First-principles data

Ac2AsH2I (P-3m1) | r²SCAN | mean Bader charge (Ac) 1.92 e | mean Bader charge (As) -1.72 e | mean Bader charge (H) -0.69 e | mean Bader charge (I) -0.74 e
ScTiRuO6 (P-31c) | r²SCAN | mean Bader charge (Sc) 2.19 e | mean Bader charge (Ti) 2.34 e | mean Bader charge (Ru) 2.13 e | mean Bader charge (O) -1.11 e
Cu5Ag2 (I4/mmm) | r²SCAN | mean Bader charge (Cu) 0.02 e | mean Bader charge (Ag) -0.05 e
SbBrF8 (Pcca) | r2SCAN+rVV10 | mean Bader charge (Sb) 3.40 e | mean Bader charge (Br) 1.69 e | mean Bader charge (F) -0.64 e
Ag4CuF5 (I4/m) | r²SCAN | mean Bader charge (Ag) 0.55 e | mean Bader charge (Cu) 1.47 e | mean Bader charge (F) -0.74 e
Np2O5 (neptunium(V) oxide) (P2/c) | r2SCAN+U | mean Bader charge (Np) 2.74 e | mean Bader charge (O) -1.10 e
CuAgAu14 (Amm2) | r²SCAN | mean Bader charge (Cu) 0.39 e | mean Bader charge (Ag) 0.26 e | mean Bader charge (Au) -0.05 e
Pd2PtZn9 (P-1) | r²SCAN | mean Bader charge (Pd) -0.58 e | mean Bader charge (Pt) -0.99 e | mean Bader charge (Zn) 0.24 e
C7H10Cl2F6N3O4P3 (P21) | r2SCAN+rVV10 | mean Bader charge (C) 0.79 e | mean Bader charge (H) 0.08 e | mean Bader charge (P) 3.63 e | mean Bader charge (O) -1.37 e | mean Bader charge (N) -2.16 e | mean Bader charge (Cl) -0.64 e
KTl2SbBr6 (R3) | r2SCAN+rVV10 | mean Bader charge (K) 0.84 e | mean Bader charge (Tl) 0.71 e | mean Bader charge (Sb) 1.46 e | mean Bader charge (Br) -0.62 e
Y8C3Se3S (R-3m) | r²SCAN | mean Bader charge (Y) 1.70 e | mean Bader charge (C) -2.49 e | mean Bader charge (Se) -1.50 e | mean Bader charge (S) -1.58 e
EuAlB3O7 (Cmme) | r²SCAN | mean Bader charge (Eu) 1.64 e | mean Bader charge (Al) 2.59 e | mean Bader charge (B) 2.43 e | mean Bader charge (O) -1.65 e
Fe5Co6Al (Immm) | r²SCAN | mean Bader charge (Fe) 0.26 e | mean Bader charge (Co) -0.52 e | mean Bader charge (Al) 1.82 e
Cu2ScAlO4 (P-3m1) | r²SCAN | mean Bader charge (Cu) 0.58 e | mean Bader charge (Sc) 2.04 e | mean Bader charge (Al) 2.58 e | mean Bader charge (O) -1.45 e
ZnIn6Bi (C2/m) | r²SCAN | mean Bader charge (Zn) -0.05 e | mean Bader charge (In) 0.05 e | mean Bader charge (Bi) -0.24 e
SrMgAu2 (Pnma) | r²SCAN | mean Bader charge (Sr) 1.44 e | mean Bader charge (Mg) 1.51 e | mean Bader charge (Au) -1.48 e
MgGaAlO4 (P4122) | r²SCAN | mean Bader charge (Mg) 1.75 e | mean Bader charge (Ga) 1.99 e | mean Bader charge (Al) 2.59 e | mean Bader charge (O) -1.58 e
Pb2V2O5(SeO3)2 (P-1) | r²SCAN | mean Bader charge (Pb) 1.54 e | mean Bader charge (V) 2.29 e | mean Bader charge (Se) 2.09 e | mean Bader charge (O) -1.08 e
YPd6Cu (P4/mmm) | r²SCAN | mean Bader charge (Y) 1.74 e | mean Bader charge (Pd) -0.34 e | mean Bader charge (Cu) 0.31 e
C16H13NO2 (P-1) | r2SCAN+rVV10 | mean Bader charge (C) 0.15 e | mean Bader charge (H) 0.10 e | mean Bader charge (O) -1.21 e | mean Bader charge (N) -1.27 e
La2IrGa8 (P4/mmm) | r²SCAN | mean Bader charge (La) 1.26 e | mean Bader charge (Ir) -1.42 e | mean Bader charge (Ga) -0.14 e
Ag6SnSb (Pmm2) | r²SCAN | mean Bader charge (Ag) -0.03 e | mean Bader charge (Sn) 0.21 e | mean Bader charge (Sb) -0.05 e
La2Zn2Al (Cmmm) | r²SCAN | mean Bader charge (La) 1.18 e | mean Bader charge (Zn) -0.80 e | mean Bader charge (Al) -0.78 e
La2RhCu4Ga3 (P-4m2) | r²SCAN | mean Bader charge (La) 1.53 e | mean Bader charge (Rh) -0.76 e | mean Bader charge (Cu) -0.42 e | mean Bader charge (Ga) -0.21 e